DFT results

zinc-blende SiGe (space group F-43m), substitutional nickel on the silicon site (NiSi), an ordered alloy, charge -1, spin 1/2, about Cs symmetry, nucleus: Ni with 4 Ge at 2.29 to 2.35 Å, part of the defect and with the most spin; r2SCAN on HSE06 geometries (remark: transition-metal guests' couplings missed their lab check; not the lowest state that a search found; not HSE06's ground state; much of the isotropic part may be the PAW potential's error; the orbital term is left out, and may be large); isotropic ⁶¹Ni hyperfine coupling a: 13.2 MHz
cubic diamond (C), substitutional nickel (NiC), charge -2, spin 1, about C3v symmetry, nucleus: Ni with 4 C at 1.77 to 1.78 Å, part of the defect and with the most spin; r2SCAN on HSE06 geometries (remark: transition-metal guests' couplings missed their lab check; much of the isotropic part may be the PAW potential's error; the orbital term is left out, and may be large); isotropic ⁶¹Ni hyperfine coupling a: 22.6 MHz
tetragonal HfSiO4 (space group I4_1/amd), substitutional nickel on the hafnium site (NiHf), charge -2, spin 1, about C2v symmetry, nucleus: Ni with 6 O at 2.07 to 2.20 Å, part of the defect and with the most spin; HSE06 (remark: transition-metal guests' couplings missed their lab check; much of the isotropic part may be the PAW potential's error; the orbital term is left out, and may be large); isotropic ⁶¹Ni hyperfine coupling a: 70.6 MHz
Si-I, substitutional gallium paired with interstitial nickel (Ga_Si–Ni_i), charge 0, spin 1/2, about Cs symmetry, nucleus: Ni with 5 Si at 2.31 to 2.36 Å and 1 Ga at 2.37 Å, part of the defect and with the most spin; PBEsol on HSE06 geometries (remark: transition-metal guests' couplings missed their lab check; much of the isotropic part may be the PAW potential's error; the orbital term is left out, and may be large); isotropic ⁶¹Ni hyperfine coupling a: 20.0 MHz